LAK predicts that Mo2C (P-31m) has a DOS within ~0.2 eV of EF of 0.614 states/eV per atom.
LAK predicts that LaFeO3 (P4/mbm) has a DOS within ~0.2 eV of EF of 0.096 states/eV per atom, a spin polarization around the Fermi energy of -7.07 % and a max. atomic spin moment ms of 4.185 μ_B. In experiments on LaFeO3 (Pnma), the ordered moment is 4.6 μB (for Fe).
DFT-PBEsol predicts that Ti₇Ru (I4/mmm) has a DOS within ~0.2 eV of EF of 1.706 states/eV per atom.
SOGGA predicts that Ta₂GaSi (P6₃/mmc) has a DOS within ~0.2 eV of EF of 0.513 states/eV per atom.
DFT-PBEsol predicts that Zr₂CrWN₄ (C2/m) (cell parameters taken from Zr₂TiWN₄) has a DOS within ~0.2 eV of EF of 0.458 states/eV per atom, a spin polarization around the Fermi energy of 26.88 % and a max. atomic spin moment ms of 2.267 μ_B.
HISS predicts that Sc₂FeGa₄Ge₂ (I4/mmm) has a DOS within ~0.2 eV of EF of 0.287 states/eV per atom.
DFT (r2SCAN) predicts that Mo₃Ta₅ (P4/mmm) has a DOS within ~0.2 eV of EF of 0.910 states/eV per atom.
DFT (r2SCAN) predicts that LaYFe₂CSi₂ (Cm) ([010] axis strained uniaxially by -2.4%) has a DOS within ~0.2 eV of EF of 0.428 states/eV per atom, a strain energy of 5.776 meV atom⁻¹ and a uniaxial stress (+ tensile, − compressive) of -4.342 GPa.